First-principles data

r²SCAN+D3(BJ) gives Sc3ZnGa3Ge2 in P-62m a ΔE_f of -0.63 eV per atom. DFT-HSE06 predicts that neutral Sc on the Au site (Sc_Au) (site 1 of 2) in orthorhombic ScAuO3 in Cmmm (30-atom host supercell, chemical potentials taken from the elemental phases) (remark: doubtful: it includes the strain energy of another functional's geometry) has a defect formation energy of -9.73 eV. TM predicts that tetragonal YPtZnAl2 in I4mm has a D(E) averaged from about 0.4 eV below to about 0.4 eV above E_F of 0.505 states/eV per atom. DFT (LDA) predicts that monoclinic NiCu3 in C2/m (remark: doubtful: the average over energy may be far from the value at the Fermi level itself, and can even change the other way) has a D(E) averaged from about 0.4 eV below to about 0.4 eV above E_F of 0.500 states/eV per atom. PET-MAD-S 1.6 (machine-learned potential) predicts that monoclinic ordered Cs0.4Li0.6At in C2/m (remark: doubtful: it relaxed to a cell whose proportions differ from the given one's by over 8%) has an incompressibility of 9 GPa. TASK predicts that a Li dopant on a Mg site (Li_Mg) in tetragonal BaMg2Ge2 in I4/mmm (sublattice concentration 1/10) has a D(E) averaged from about 0.4 eV below to about 0.4 eV above E_F of 0.168 states/eV per atom. DFT-PBEsol predicts that Cd substituting for Sn (site 5 of 5) in Y2Rh3Sn5 in P21 (1 in 20) has a ΔE_sub of 1.15 eV. DFT-r2SCAN predicts that a (10-10)-oriented surface of rhombohedral PbSnSSe in R-3m (6.0 Å slab) has a mean NN distance of 2.690 Å, a slab thickness d between the centres of the outermost atoms of 7.823 Å and a shortest interatomic distance of 2.434 Å. r²SCAN+SOC gives Sr2Ga6Al7Si in P1 (middle pair) (remark: doubtful: it includes the strain energy of another functional's geometry) an E_int of the pair (< 0 for attraction) of -0.105 eV. DFT-r2SCAN gives a (010)-oriented surface of monoclinic Sr2ZnNBi in P2_1/m (4.2 Å slab) an ionisation energy of 2.53 eV. DFT-r2SCAN gives rhombohedral LiRuO3 in R3c (remark: doubtful: it includes the strain energy of another functional's geometry) a ΔE_f of -1.46 eV per atom. DFT-HSE06 predicts that a thin film exposing the (001) face of CmAs (~12 Å thick, outermost Cm replaced by Er) has a computed VBM–CBM gap of 0.00 eV. DFT-r2SCAN predicts that a (010)-oriented surface of monoclinic AgZnGaTe3 in Cm (6.5 Å slab) has an ionisation energy of 5.36 eV. DFT-r2SCAN predicts that a Sr dopant on a Ca site (Sr_Ca) in monoclinic CaIrB in C2/m (sublattice concentration 1/12) has a ΔE_sub of 0.18 eV. WC predicts that rhombohedral Y3HfNi8 in R3m has a D(E) averaged from about 0.4 eV below to about 0.4 eV above E_F of 0.701 states/eV per atom. DFT-PBEsol predicts that MgAgInSe3 in Cm has a ΔE_f of -0.64 eV per atom. DFT-HSE06 gives an As dopant on a Sn site (As_Sn) (6-fold site) in monoclinic tritin octafluoride in P2_1/c (sublattice concentration 1/12) (remark: doubtful: differences from other cells or methods may come from unequal k-meshes, smearings or other settings) a largest single-site spin moment (m_max) of 0.454 μ_B. DFT-r2SCAN predicts that monoclinic V5SeS3 in Cm has a mean atomic volume of 14.5 Å³/atom. r²SCAN+SOC gives Ta substituting for Hf (next to 6 C) in Hf4NbC4N in R-3m (1 in 16) a D(E) averaged from about 0.4 eV below to about 0.4 eV above E_F of 0.226 states/eV per atom. DFT-HSE06 predicts that trigonal Fe7Co2 in P-3m1 has a computed VBM–CBM gap of 0.00 eV. TPSS predicts that OsGe in P213 has a mean atomic volume of 14.5 Å³/atom. r²SCAN+D3(BJ) gives orthorhombic Cs4Cu3AgO4 in Fmm2 a mean atomic volume of 24.5 Å³/atom. DFT-r2SCAN predicts that a Sb dopant on a Sn site (Sb_Sn) (next to 4 Hf, 4 Nb and 1 Zr) in tetragonal ordered Hf0.5Zr0.5NbSn in I4mm (sublattice concentration 1/10) has a D(E) averaged from about 0.4 eV below to about 0.4 eV above E_F of 0.499 states/eV per atom. DFT-HSE06 gives tetragonal Fe5Pt4Pd in P4/mmm a D(E) averaged from about 0.2 eV below to about 0.2 eV above E_F of 0.410 states/eV per atom, a spin polarization ratio near the Fermi energy of -49.64 % and a largest single-site spin moment (m_max) of 3.443 μ_B. PET-MAD-S 1.6 (machine-learned potential) predicts that monoclinic PdAu3In2 in C2/m (remark: without LO-TO splitting) has a highest phonon wavenumber at q = 0 (without LO–TO splitting) of 166 cm⁻¹. DFT-r2SCAN predicts that orthorhombic GeTiO4 in Pmmm has a mean atomic volume of 9.9 Å³/atom. DFT (LDA) gives a thin film exposing the (100) face of Ba2Cu2O3 (ca. 13 Å thick, in the ordered crystal's own setting, outermost Ba sites occupied by Pb) an E_vac − E_CBM of 3.63 eV. r²SCAN+rVV10 predicts that a P dopant on a Bi site (P_Bi) (5-fold site) in monoclinic BiAt in C2/m (sublattice concentration 1/12) (remark: doubtful: it includes the strain energy of another functional's geometry) has a ΔE_sub of 1.47 eV. PET-OMat-S (machine-learned potential) predicts that Zr6NiSi5 in P-1 (far pair) has an E_int of the pair (< 0 for attraction) of 0.155 eV. DFT-PBEsol predicts that an In dopant on a Si site (In_Si) (3-fold site) in trigonal Yb3Si5 in P31m (sublattice concentration 1/15) has a ΔE_sub of 1.23 eV. PET-OMat-S (machine-learned potential) predicts that Ag4Cu3Ni2 in C2/m has an isotropic aggregate V_S of 1.734 km s⁻¹ and a Θ_D (elastic) of 241.0 K. DFT (LDA) predicts that a neutral S-site vacancy (V_S) (next to 1 Bi, 2 In and 1 Zn) in orthorhombic ZnBiInS4 in Imma (28-atom host supercell, chemical potentials taken from the elemental phases) (remark: doubtful: it includes the strain energy of another functional's geometry) has a defect formation energy of 1.91 eV.